Compound; Space group; System; Method; Remark; Result
two-atom system of uncharged F and Hg in free space; -; lowest electronic state found, head-on collision, by centre-of-mass energy; scalar-relativistic CCSD(T); not checked against measurements; "apsis of the collision at 1 eV 1.647 angstrom; apsis of the collision at 3 eV 1.557 angstrom; apsis of the collision at 10 eV 1.397 angstrom; apsis of the collision at 30 eV 1.205 angstrom; apsis of the collision at 100 eV 0.959 angstrom; apsis of the collision at 300 eV 0.733 angstrom"
otherwise H-covered Si(001)-2×1 with its in-plane lattice constant strained by −3.0%; -; "reaction Cl* + H* → HCl(g) (recombinative desorption; both atoms leave one Si atom) with both atoms from the first of two neighbouring top atoms that aren't dimerised (SiH-Cl and SiH-H), 2.22 nm² cell"; rev-vdW-DF2//r²SCAN+rVV10; not checked against measurements; "ΔE to the non-interacting products (reaction energy) 2.11 eV; energy of reaction to the adsorbed products (desorption not included) 1.85 eV; energy required to desorb the gaseous product 0.26 eV"
a-HfO2 (6.7 OH/nm²); -; inhibitor layer of pinacolborane (bound by HBpin + H* → BC6H12O2* + H2), 1.19 nm² cell, 0.8 molecules per nm²; r²SCAN+rVV10; "one patch of a glass that a learned potential made; sensitive to the site"; "top of the occupied states of the slab on the absolute (vacuum) energy scale -5.56 eV; slab CBM vs. vacuum -1.26 eV"
O2 adsorbed on bare β-Ga2O3(010); -; coverage 0.73 per nm², intact; rev-vdW-DF2//r²SCAN+rVV10; "not checked against measurements; its spin isn't that in which it was relaxed; the gap nearly closes, so it's sensitive to the cell and method; the surface is metastable, as it has a lower form"; adsorption energy (negative if bound) -0.45 eV
CaAu5; #216; r2SCAN structure; LAK + Boltzmann transport with a constant mean free path; the same calculation in r2SCAN missed its lab check; ordinary Hall coefficient R0 in the weak-field limit at 295 K (negative for electron-like carriers) -0.798 ×10⁻¹⁰ m³/C
gaseous SF; -; name: sulfur monofluoride; CCSD(T)//ωB97X-D3(BJ); -; "IE_ad 10.12 eV; adiabatic electron affinity EA_ad 2.23 eV"
NbAl3 (niobium trialuminide); #139; O_i diffusion; r²SCAN+rVV10 on rescaled r²SCAN geometries; not checked against measurements; "migration energy for three-dimensional diffusion excluding zero-point energy 1.38 eV; Em for 3D diffusion (incl. r2SCAN ZPE) 1.40 eV"
the gas-phase dissociative ionization e⁻ + SiFCl2 → SiCl2⁺ + F + 2 e⁻; -; -; PBE0-D3(BJ)//ωB97X-D3(BJ); not checked against measurements; thermochemical onset at 0 K 14.09 eV
O elimination from cyclo[CH(O)CHCHCHCHCH]* to give C6H6* and O* on the (111) facet of Mo; -; -; optB88-vdW//rev-vdW-DF2; the same calculation in rev-vdW-DF2 missed its lab check; intrinsic activation energy of the surface step, from the adsorbed reactant 0.23 eV
single Ta atom on freestanding monolayer 1H-MoS2 with one Mo and three adjacent S atoms removed from the upper face; -; -; RPBE on r²SCAN+rVV10 geometries; the same calculation in r2SCAN+rVV10 missed its lab check; "E_ads at the most favorable site, referenced to the isolated atom, positive for binding 9.02 eV; ΔE at the most stable site, relative to an adatom on the defect-free sheet -6.71 eV"
Ge(111):Cl with one Cl per top Ge; -; etch step Cl2(g) → Cl (near the surface, with no covalent bond to it) + Cl (on its neighbour Ge), with the surface's Ge-Ge parted (the first reaction of Cl2 near the Ge-Ge back bond of (*Ge)3GeCl), 1.25 nm² cell; rev-vdW-DF2//r²SCAN+rVV10; "r2SCAN+rVV10 missed its lab check on barriers; another bond may react more easily; its electronic state is in doubt"; "intrinsic barrier from the adsorbed state 1.28 eV; energy of the TS referenced to the separated reactants 1.14 eV; transition-state energy relative to the final state, ETS − EFS 0.16 eV; overall barrier height, max(Ej − Ei) for state j after state i 1.28 eV"
α-Al2O3; R-3c; Si on Al's site next to a vacancy of Al, charge +1, spin 3/2, about C3 symmetry, nucleus: O with 4 Al at 1.85 to 2.03 Å, 2.74 Å from the atom with the most spin, mean of 3 alike; HSE; the ground state is unsure; "¹⁷O hyperfine coupling (Axx + Ayy + Azz)/3 -0.89 MHz; ¹⁷O anisotropic HFCC A_aniso (A∥ = A_iso + 2A_aniso) -1.18 MHz; CQ(¹⁷O) 1.90 MHz; electric field gradient asymmetry parameter 0.54; spin-up minus spin-down electron count in the atom's Voronoi cell 0.019 electrons; integrated s spin density inside the atomic PAW sphere 0.001 electrons"
Hf0.5Zr0.5O2:Al (Pca2₁, 6.25% cation-site substitution, 1.56% of O sites vacant for charge balance); -; (111) film at 0% biaxial strain, one quasi-random Hf15Zr15Al2O63 cell, uniform polarization reversal with oxygen crossing the cation planes, through Pbcm; DFT-LDA; "the same calculation in r2SCAN+rVV10 missed its lab check; real films switch at far lower fields"; "intrinsic coercive field for forward switching, from the steepest slope of the energy path 18.4 MV/cm; intrinsic Ec from the steepest slope of the path (backward) 17.2 MV/cm"
NH2- and NH-covered beta-phase Si3N4(0001) (6.0 and 6.0 per nm², respectively); -; "F atom (in F2Si; bonded to Si; one of 2 alike) of reacted SiF2 (turned into F2H2NSi (with NH2 from the slab, on Si)), coverage 0.67 per nm²"; r²SCAN+rVV10; other products may be lower; "r(F-Si) 1.62 angstrom; vertical distance above the highest heavy atom of the adsorbate-free surface 1.7 angstrom"
180° polarization domain wall on the (010) plane of orthorhombic Hf0.5Zr0.5O2 (space group No. 29, Pca2_1); -; with the tetragonal pattern kept and the polar layers shifted by half a cell, cations ordered in planes that alternate along b; r²SCAN+rVV10; "not checked against measurements; the cell's two walls differ"; "domain-wall energy 344.2 mJ/m²; Eb for whole-wall migration by one step, oxygen staying within its cation tetrahedron 74.5 mJ/m²; critical electric field for barrier-free sideways motion of the whole domain boundary at 0 K, with no O leaving its cation tetrahedron 3.6 MV/cm"
bare W(110); -; "reaction HfCl4 → HfCl4* (between the inhibitors) at a full inhibitor layer of (dimethylamino)trimethylsilane (bound by SiMe3(NMe2) → SiC5H14N* + ½ H2; 2.0 per nm²), 1.48 nm² cell, gas at 10 Pa"; transition-state theory on optB88-vdW//r²SCAN+rVV10; "not checked against measurements; from a constrained structure, not a true saddle; the inhibitors move aside, over an unknown barrier; the top may be a constrained point on the way into the layer; with estimated vibrations"; "log10 of the site-normalized net reaction rate in s⁻¹ at 150 °C, with competing channels neglected -1.5; log10 of the site-normalized net reaction rate in s⁻¹ at 250 °C, with competing channels neglected -1.4; log10 of the site-normalized net reaction rate in s⁻¹ at 350 °C, with competing channels neglected -2.5"